amorphous InGaZnO4 of low density (5.53 g/cm³), O atom (bonded to 1 In, 1 Ga and 1 Zn; 3.31 Å from the defect) at an O vacancy (charge +2; the missing O was bonded to 3 Ga and 1 Zn; nearest metals Ga at 2.1 Å, Zn at 2.3 Å, Ga at 2.4 Å, Ga at 2.4 Å and Ga at 3.1 Å) by HSE06 on r2SCAN geometries (remark: such values missed their lab check; a learned potential made the glass) -> oxygen-17 quadrupolar coupling C_Q 4.24 MHz